Calculated properties

When Al at the Σ5 (310)[001] symmetric tilt grain boundary in bcc Mo (substituting for Mo 1.2 Å from the boundary plane, one solute atom per 0.78 nm²) is calculated with r²SCAN (remark: this method missed its lab check), the solute segregation energy, referenced to a substitutional site in bulk Mo (negative values favour segregation) is -0.14 eV.